DFT results

compound  symmetry  case  theory  result
LaCdSi  I41md  -  PET-MAD-S 1.6 (machine-learned potential)  elastic stiffness constant C44 29.80 GPa; maximum zone-centre vibrational frequency of the computational cell 287.7 cm⁻¹; Poisson's ratio νH in the Hill approximation 0.314; longitudinal acoustic velocity (polycrystalline average) 4.277 km/s; shear sound speed (polycrystalline) 2.227 km/s; elastic Debye temperature θD 253.1 K
CrRu2Ga2  I4/mmm  -  r2SCAN  DOS within ~0.4 eV of EF 0.493 states/eV per atom; near-EF spin polarization 75.30 %; maximum local spin moment 2.561 μ_B
ZrTiGe2O8  P2/c  superlattice with a 2 + 2 repeat  PBEsol  mean atomic volume 11 A^3/atom
Ta2RhCu5  Amm2  -  PBEsol  heat of formation 0.0 eV per atom
MnSeTe  -  two-dimensional structure, parallel-stacked bilayer, Se on top of Se  PBEsol  DOS within ~0.2 eV of EF 0.505 states/eV per atom; near-EF spin polarization 24.85 %; maximum local spin moment 3.095 μ_B
rhombohedral potassium niobium oxide  R3m  -  MS0  median of the energy distribution of optical transitions 6.505 eV
VWBC  Pmn21  superlattice with a 1 + 1 repeat  PBEsol  DOS within ~0.4 eV of EF 0.352 states/eV per atom
GeSiC  I-4m2  -  PBEsol  mean atomic volume 14 A^3/atom